Simulation summary

| Crystal | Symmetry | System | Method | Remark | Result |
|---|---|---|---|---|---|
| Hf2Cu | Fd-3m | - | r2SCAN meta-GGA | - | density of states within about 0.2 eV of the Fermi level 0.821 states/eV per atom |
| CsGeFI₂ | P4/mmm | - | PBE0 | - | theoretical smallest direct gap 1.911 eV |
| Pb₂SSe | R3m | - | PW91 | doubtful: it includes the strain energy of another functional's geometry | formation energy -0.44 eV/atom |
| MoSi₄C₅ | P3m1 | +3% uniaxial strain along [0001] | GGA-PBEsol | - | density of states within about 0.2 eV of the Fermi level 0.195 states/eV per atom; energy relative to the unstrained cell 14.03 meV/atom; uniaxial stress, positive in tension 13.50 GPa |
| SnBiSbS4 | I-4m2 | at 2 GPa | TPSS | - | theoretical band gap 0.00 eV |
| Cr8Ag5O16 | P-1 | - | r2SCAN meta-GGA | - | theoretical gap between filled and empty bands at the mesh's k-points, which can be wider than the band gap (0 if under 0.1 eV) 0.00 eV |
| WReS4 | P-6m2 | at 2 GPa | rev-vdW-DF2 | - | volume 17.1 Å³/atom |
| KCr₄Ni₃O₁₂ | Im-3 | - | PBE+U | - | magnetic moment 0.65 μB/atom |
| In₆TeS₅ | - | freestanding sheet, -1.5% uniaxial strain along a shortest lattice vector | GGA-PBEsol | doubtful | ionization potential 6.34 eV |
| GaAlPSb | R3m | - | r2SCAN+D3(BJ) | doubtful | density of states within about 0.2 eV of the Fermi level 0.016 states/eV per atom |
| Rb₂Mn₂NiO₄ | C2/c | - | PBE+U | - | formation energy -1.59 eV/atom |
| Sc₂InGaO₆ | P-6m2 | - | GGA-PBEsol | - | bulk modulus 178 GPa |
| FePdCo₂ | I4/mmm | -1.2% biaxial strain in the (001) plane | GGA-PBEsol | - | theoretical band gap 0.00 eV |
| Al₃O₄ | Imma | - | GGA-PBE | - | lattice constant a 5.570 Å; lattice constant b 6.091 Å; lattice constant c 8.129 Å; density 3.491 g/cm³; mean distance to the nearest neighbour 1.925 Å; shortest distance from Al to its first shell of neighbours 1.895 Å |
| HfTaN₂ | P4/mmm | - | GGA-PBE | - | volume 11.2 Å³/atom |
| ZrSSe | P3m1 | - | PBE+D3(BJ) | - | volume 23.3 Å³/atom |